Within ωB97M-V/C-PCM//B3LYP-D4, the aqueous cleavage of the Si-O bond of SiH3-OSiH3 (a cluster model of hydrogen silsesquioxane) by acid hydrolysis with H3O⁺ (microsolvated by 3 extra waters, 1 mol/L etchant, associative route) (remark: this method missed its lab check; probably too high, as the hydronium must stay beside the bond) is found to have a Gibbs energy change ΔG for forming the prereaction complex from the separated reactants at 25 °C of 43.0 kJ/mol, a ΔG(INT1, adduct) at 25 °C relative to separated reactants of 77.8 kJ/mol, a ΔG of TS2 vs. separated reactants (H transfer, 25 °C) of 70.6 kJ/mol, a ΔG of the second intermediate vs. separated reactants (adduct, 25 °C) of 65.0 kJ/mol, a G(TS3, Si-O breaking + H transfer) − G(separated reactants) at 25 °C of 69.3 kJ/mol and a ΔG_PC relative to isolated reactants (T = 25 °C) of 51.8 kJ/mol.
Within r²SCAN + Landauer transport, the Σ3 (112) symmetric tilt grain boundary about the [1-10] axis in CsCl-type NiAl, with Mo substituting for Al (number of solute atoms per unit GB area = 4.98 nm⁻²) (remark: this method missed its lab check on pure metals' clean boundaries; may not be converged) is found to have an increase in resistance-area product over the clean boundary of 1.03 fΩ m², a resistance–area product (RA) of 1.33 fΩ m², a mean probability of electron backscattering at the interface of 58.1 % and a ballistic Landauer conductance per unit area of 0.4383 ×10¹⁵ S/m².